{"formula": "Hg4CdSeTe4", "sg": "R3m", "case": "biaxial ε_∥ = +4.5%, (11-20) plane", "xc": "SevenNet-l3i5 (machine-learned potential)", "cell volume per atom [Å3/atom]": 37.5}
{"formula": "MnZnO3", "sg": "R-3", "xc": "GAM", "total magnetic moment per atom [μB/atom]": 0.60}
{"formula": "Bi2MgCaRb2", "sg": "P-4m2", "xc": "r2SCAN+D3(BJ)", "formation energy per atom [eV per atom]": -0.76}
{"formula": "Ru2CuNi", "sg": "Pmm2", "xc": "PBEsol", "cell volume per atom [Å3/atom]": 12.2}
{"formula": "Cd3Y2La", "sg": "P-3m1", "xc": "LDA", "remark": "doubtful: it includes the strain energy of another functional's geometry", "formation energy referenced to the Pm-3m phases of LaCd and YCd [meV atom⁻¹]": 26.92}
{"formula": "Ag2SnS2Te", "sg": "Cmc21", "xc": "HSE06", "electron effective mass [mₑ]": 0.14}
{"formula": "SbGa4As5", "sg": "R3m", "xc": "PBEsol", "formation energy per atom [eV per atom]": -0.13}
{"formula": "H2InCl5", "sg": "P1", "xc": "PET-OMAD-S+D3(BJ) (machine-learned potential)", "Voigt–Reuss–Hill shear modulus [GPa]": 4.94, "Young's modulus E in the Hill approximation [GPa]": 12.02, "VRH Poisson's ratio": 0.216}
{"formula": "CaO2", "sg": "C2/c", "xc": "PET-MAD-S 1.6 (machine-learned potential)", "energy difference ΔE with respect to the Immm phase [meV atom⁻¹]": -20.62}
{"formula": "Sn3AsO4F3", "sg": "R3", "xc": "r2SCAN", "static relative permittivity": 16.5}
{"formula": "Cs3F2Cl", "sg": "P-3m1", "xc": "PBEsol", "frequency of the lowest Γ-point optical mode (negative values denote imaginary frequencies) [cm-1]": 38.96, "relative permittivity ε_r (electronic contribution, averaged over directions)": 2.508, "directionally averaged long-wavelength refractive index": 1.583, "Δn (n_e − n_o)": 0.015}
{"formula": "Hf3Ti2CN4", "sg": "P-6m2", "xc": "PBEsol", "ρ [g/cm^3]": 10.46, "mean distance to the closest neighbouring atom [Å]": 2.229, "cell length a [Å]": 3.027, "lattice parameter c [Å]": 13.98, "⟨d_NN⟩ (Hf site, 6-fold coordination) [Å]": 2.258}
{"formula": "Ca2VN3", "sg": "C2/c", "xc": "r2SCAN+D3(BJ)-ATM", "cell volume per atom [Å3/atom]": 14.1}
{"formula": "AuBiW2O8", "sg": "P-1", "xc": "r2SCAN", "Voigt–Reuss–Hill shear modulus [GPa]": 42.75, "Young's modulus E in the Hill approximation [GPa]": 112.1, "VRH Poisson's ratio": 0.312, "polycrystalline longitudinal sound velocity [km s⁻¹]": 4.175, "transverse wave speed c_T in a polycrystalline solid [km s⁻¹]": 2.184}
{"formula": "Zn2HgCdS4", "sg": "R3m", "xc": "EV93", "calculated E_g (direct) [eV]": 1.275}
{"formula": "PdNi2Al", "sg": "P4/mmm", "case": "-0.5% uniaxial strain along [001]", "xc": "EAM (force field)", "remark": "without LO-TO splitting", "maximum zone-center phonon frequency (no LO-TO splitting) [cm-1]": 301}